DFT results

compound; symmetry; method; effective mass of electrons [m_e]
LiAgPbMnCl6; R3; HISS; 1.07